Ba2SrHfTi2O9 (Cmmm) by PBEsol+U (remark: doubtful: the cell and its end members may not have kept one structure) -> Ba₂SrTi₃O₉–Ba₂SrHf₃O₉ mixing energy (Cmmm endmembers as reference) 7.313 meV atom⁻¹